Computed values

r²SCAN+rVV10 gives a free-standing (011) film of 8 cation layers cut from monoclinic (P21/c) Hf0.5Zr0.5O2 (Hf and Zr in alternate planes, with 2 H2O taken up on each face per 38 Å² cell) (remark: not checked against measurements; sensitive to the arrangement of H) a mean bond length of O bound to 3 cations (at the face with the higher vacuum level) of 2.09 Å, a mean Bader charge of O bound to 3 cations (at the face with the higher vacuum level) of -1.31 e, a mean bond length of OH bound to 1 cation (at the face with the higher vacuum level) of 1.99 Å, a mean Bader charge of OH bound to 1 cation (at the face with the higher vacuum level) of -0.67 e, a mean bond length of OH bound to 2 cations (at the face with the higher vacuum level) of 2.14 Å and a mean Bader charge of OH bound to 2 cations (at the face with the higher vacuum level) of -0.67 e.